Simulation summary

Within PBEsol, CsRb3Pb4Br12 (space group #229) is found to have a formation energy per atom of -1.36 eV/atom.

Ca5Au4Ge (space group P4/mmm) was studied in PET-OMat-S (machine-learned potential), where its formation energy per atom equals -0.74 eV/atom.

Mg2YPd4Al (space group #166) was studied in r2SCAN+D3(BJ) (remark: doubtful: it includes the strain energy of another functional's geometry), where its formation energy per atom equals -0.81 eV/atom.

CsZnAs (space group C2/m) was studied in r²SCAN, where its formation energy per atom equals -0.56 eV/atom.

A nanosheet of Cr2Se2ClI (space group #25) (1 layer) was studied in MS-B86bl (remark: doubtful: it includes the strain energy of another functional's geometry), where its formation energy per atom equals -0.74 eV/atom.

Within HSE06, Ga2Al3PAs4 (space group Imm2) is found to have a formation energy per atom of -0.57 eV/atom.

Within PBEsol, LaPd6Te2 (space group #107) is found to have a formation energy per atom of -0.52 eV/atom.

Sc4RhCo2Zn (space group R-3m) was studied in PBEsol, where its formation energy per atom equals -0.50 eV/atom.

Within r2SCAN+rVV10, Ag4AuSnBiSb (space group I212121) (remark: doubtful: it includes the strain energy of another functional's geometry) is found to have a formation energy per atom of 0.11 eV/atom.

Ga7FeN (space group #107) was studied in r²SCAN (remark: doubtful: it includes the strain energy of another functional's geometry), where its formation energy per atom equals 0.26 eV/atom.

Sc3RhAu2 (space group #123) was studied in PBEsol, where its formation energy per atom equals -0.87 eV/atom.

Within r2SCAN+D3(BJ), Hf3ZrSe8 (space group R-3m) is found to have a formation energy per atom of -1.56 eV/atom.

Within r²SCAN, Ti6CoNi5 (space group #12) is found to have a formation energy per atom of -0.36 eV/atom.

Sc2TiB6 (space group P6/mmm) was studied in BLYP (remark: doubtful: it includes the strain energy of another functional's geometry), where its formation energy per atom equals -0.83 eV/atom.

BaAu2AgGa (space group #119) was studied in PET-OMAD-S (machine-learned potential), where its formation energy per atom equals -0.41 eV/atom.

U2SiGeO8 (space group #82) was studied in HSE06 (remark: doubtful: it includes the strain energy of another functional's geometry), where its formation energy per atom equals -2.94 eV/atom.

Ba2MgBi2 (space group #36) was studied in LDA (remark: doubtful: it includes the strain energy of another functional's geometry), where its formation energy per atom equals -0.92 eV/atom.

Cu2NiO3 (space group Pmmn) was studied in r²SCAN (remark: not the ground state), where its formation energy per atom equals -0.81 eV/atom.

Nb2Ni2GeSi (space group Pmc21) was studied in r2SCAN+rVV10, where its formation energy per atom equals -0.66 eV/atom.

Ba2Ag2Zn4GaPb (space group #5) was studied in AM05 (remark: doubtful: it includes the strain energy of another functional's geometry), where its formation energy per atom equals -0.19 eV/atom.

Within LDA, Pb8Te (space group #139) (remark: doubtful: it includes the strain energy of another functional's geometry) is found to have a formation energy per atom of 0.02 eV/atom.

Within HSE06, Zn2GaPN4 (space group #82) (remark: doubtful: it includes the strain energy of another functional's geometry) is found to have a formation energy per atom of -0.51 eV/atom.

Sc2Zr2Fe2Si3Ge (space group Cm) was studied in LDA (remark: doubtful: it includes the strain energy of another functional's geometry), where its formation energy per atom equals -0.87 eV/atom.

Within PBEsol, MnSnPb (space group #46) is found to have a formation energy per atom of 0.14 eV/atom.